Simulation summary

When GaZn₃Ni₃Sb in Amm2, no. 38 ((001) biaxial strain, ε = -2.4%) is calculated with PBEsol, the density of states within about 0.2 eV of the Fermi energy is 0.431 states/eV per atom, the strain energy is 6.876 meV atom⁻¹ and the mean biaxial stress (tension positive) is -3.346 GPa. When hexagonal BN (+1.6% axial strain along [112̄0] at fixed cross-section) is calculated with rev-vdW-DF2, the avg. NN distance rNN is 1.453 angstrom, the distance from nitrogen to the closest atom in its first coordination shell is 1.453 angstrom and the distance from nitrogen to the furthest atom in its first coordination sphere is 1.464 angstrom.